Calculated properties

- bcc W(110)/orthorhombic SrSi₆N₈(100) interface: r2SCAN+rVV10 minimum interfacial distance 2.13 angstrom, interface dipole potential step ΔV 0.230 eV
- R-3m Sb(0001) on P63/mmc MoS2(0001): r2SCAN+rVV10 minimum interfacial distance 3.40 angstrom, interface dipole potential step ΔV -0.309 eV
- film of orthorhombic ScAlN₂(100) [wurtzite (11-20)] on enargite Cu₃AsS₄(110): r2SCAN+rVV10 with HSE06 band edges valence-band offset (ScAlN₂ minus Cu₃AsS₄) -1.59 eV, conduction-band offset (ScAlN₂ minus Cu₃AsS₄) 1.65 eV
- P63/mmc Ti(0001) on R-3m YOF(0001), fit 2: r2SCAN+rVV10 minimum interfacial distance 2.12 angstrom, interface dipole potential step ΔV 2.07 eV